3R-MoS2 (space group R3m), Fe on Mo's site by DD-RSH-CAM (remark: less sure for a partly filled d or f shell; this method missed its lab check) => double acceptor level (1−/2−) below E<sub>c</sub> 0.42 eV
self-trapped holes (a peroxide at charge +2) in amorphous In-Zn oxide (In:Zn = 5:1), within a few Å of an O site at the valence band maximum, originally coordinated to four In atoms at 2.16, 2.16, 2.25 and 2.49 Å by r2SCAN meta-GGA (remark: a learned potential made the glass; not checked against measurements, and a related check on crystals missed; one site in one model) => transition level (2+/0) below E<sub>c</sub> 1.00 eV, transition level (2+/0) above E<sub>v</sub> 0.03 eV
N_O defect in melt-quenched amorphous InGaZnO<sub>4</sub> (quench rate: 270 K/ps), O site originally coordinated by two Ga (1.87, 1.92 Å), one In (2.18 Å) and one Zn (2.22 Å) by HSE06 hybrid DFT (remark: a learned potential made the glass; not checked against measurements, and a related check on crystals missed; the RPA puts such levels lower in energy; one site in one model; may include the glass's own relaxation; includes a lasting rearrangement of the glass) => transition level (1+/1−) below E<sub>c</sub> 0.75 eV
F_O in amorphous In-Ga-Zn-O (In:Ga:Zn = 2:3:1), O site originally coordinated by two Ga (1.88, 2.02 Å), one Zn (2.12 Å) and one In (2.22 Å) by DD-PBE0 (remark: a learned potential made the glass; not checked against measurements; one site in one model; one of its charges may have a lower form; includes a lasting rearrangement of the glass) => transition level (1+/1−) below E<sub>c</sub> -0.65 eV
doubly H-occupied O vacancy in amorphous indium gallium oxide (In/Ga = 1/5), mean of the values at the individual sites by HISS (remark: a learned potential made the glass; not checked against measurements) => transition level (2+/0) below E<sub>c</sub> 0.31 eV, +2/0 defect level depth below the conduction band edge (positive = below E<sub>C</sub>), after any hop to a lower-energy site in each charge state 0.33 eV
nitrogen substituting for oxygen in amorphous gallium zinc oxide with Ga:Zn = 2:1, mean of the values at the individual sites by r2SCAN meta-GGA (remark: a learned potential made the glass; not checked against measurements, and a related check on crystals missed; a single hole may be bound too weakly) => donor level (1+/0) below E<sub>c</sub> 1.37 eV, acceptor level (0/1−) below E<sub>c</sub> 1.00 eV, donor level (1+/0) above E<sub>v</sub> 0.49 eV, acceptor level (0/1−) above E<sub>v</sub> 0.86 eV
an interstitial O2 molecule in amorphous In-Zn oxide (In:Zn = 1:3), at a site beside a void where it rests at charge 0 as a triplet O2 molecule, with O bonded to Zn at 2.45 Å, In at 2.46 Å, and O bonded to Zn at 2.34 Å by HSE06 (relaxed in HSE06) (remark: a learned potential made the glass; not checked against measurements, and a related check on crystals missed; one site in one model) => double acceptor level (1−/2−) below E<sub>c</sub> 0.30 eV
O interstitial in amorphous In-Ga-Zn-O (In:Ga:Zn = 4:2:3), at a site where it rests at charge 0 as a peroxide ion, with O bonded to In at 2.14 Å, In at 2.25 Å, In at 2.34 Å, and O bonded to In at 2.15 Å by r2SCAN meta-GGA (remark: a learned potential made the glass; not checked against measurements, and a related check on crystals missed; a single hole may be bound too weakly; one site in one model) => acceptor level (0/1−) below E<sub>c</sub> 0.25 eV, acceptor level (0/1−) above E<sub>v</sub> 0.88 eV